1. Rb2Se [No. 189], gap: HSE06, wavelength: 589, thickness: 500: r²SCAN+rVV10 with independent particles and HSE06's gap, where absorption reaches 1 per μm absorption onset (α = 1 μm⁻¹) 2.70 eV
2. Ba12Cr9Sb3O34 [R3]: r²SCAN+U mass per unit volume 6.00 g/cm^3, formation energy with respect to competing phases 10 meV atom⁻¹
3. BeCoLaSi2 [No. 119]: r2SCAN magnetic moment 0.00 Bohr magnetons per atom
4. TcFe2MnO6 [No. 146]: r²SCAN+U largest atom-resolved magnetic moment 4.05 μB, magnetic polarization J 0.22 T, energy by which FM order is favored over the best competing order -255 meV per magnetic atom
5. AlCd2CuSe4 [No. 121]: r²SCANh heat of formation -0.80 eV atom⁻¹
6. Ca2Zr3Ni5Sb5 [I-4m2]: PBE mass per unit volume 6.88 g/cm^3, cohesive energy 4.69 eV atom⁻¹, density of states at the Fermi level 0.27 per eV per atom
7. Nb5Se4 [No. 87]: r²SCAN+rVV10 heat of formation -0.82 eV atom⁻¹
8. zircon-type VNdO4: r2SCAN mass per unit volume 4.93 g/cm^3, formation energy with respect to competing phases -252 meV atom⁻¹